{"compound": "SiSe", "space_group": "Cmc21", "system": "temperature: 750", "method": "r2SCAN+rVV10", "r2SCAN-BTE phonon thermal conductivity at 750 K, maximised over all directions [W m-1 K-1]": 5.69, "r2SCAN-BTE orientationally averaged lattice thermal conductivity at 750 K in the isotopically pure limit [W m-1 K-1]": 3.65, "four-phonon (4ph) share of scattering among the phonons responsible for heat transport at 750 K from the Peierls–Boltzmann equation in r2SCAN [%]": 28.9, "Λ at κ_cum/κ_L = 0.5 (r2SCAN phonon BTE, 750 K) [nm]": 7.5, "lattice thermal conductivity along the a axis at 750 K from the Boltzmann transport equation with r2SCAN [W m-1 K-1]": 5.69, "b-axis lattice thermal conductivity at 750 K from the Boltzmann transport equation with r2SCAN [W m-1 K-1]": 0.50}